Computed values

ZnGa2SiAs4 (#121), (101) surface plane, top layer a half-occupied layer of Zn, then As, from the bulk band edges / HSE06 hybrid DFT / conduction band minimum below the vacuum level: 3.46 eV
AgPdGaO4 (#74), (110) surface plane, top layer a half-occupied layer of Ag, then 2 O, from the bulk band edges / HSE06 hybrid DFT / conduction band minimum below the vacuum level: 4.93 eV